Simulation summary

optB86b-vdW predicts that Rb6Te2SeS in P3, trigonal (remark: doubtful) has an orientationally averaged effective hole mass (harmonic average) of 1.755 m₀.